We ran r2SCAN meta-GGA on the point defect Mn_{Mg} in normal spinel magnesium aluminium oxide and found that its unpaired electrons (charge +3) is 2, its unpaired electrons (charge +2) is 3, its unpaired electrons (charge +1) is 4, its unpaired electrons (charge 0) is 5, its local moment on the Mn atom (charge +3, in its PAW sphere) is 1.79 μB and its local moment on the Mn atom (charge +2, in its PAW sphere) is 2.80 μB.
When Ag on Be's site in wurtzite BeO is calculated with r2SCAN meta-GGA (remark: the spin is unsure), the unpaired electrons (charge +2) is 1, the unpaired electrons (charge +1) is 0.0, the unpaired electrons (charge 0) is 1, the unpaired electrons (charge -1) is 0.0, the unpaired electrons (charge -3) is 0.0 and the local moment on the Ag atom (charge +2, in its PAW sphere) is 0.21 μB.